formula & space group & theory & result \\
\hline
Sc3Ti2Ge3 & P63/mcm & r2SCAN & formation energy -0.85 eV per atom \\
MgCrO4 & I-4 & r²SCAN0 & magnetic moment 0.00 μB per atom \\